[r2SCAN] BiO2 (C2/c), (20-1) surface, ending in half a plane of Bi over 2 O: displacement of surface bismuth atoms away from the middle of the slab = -0.15 Å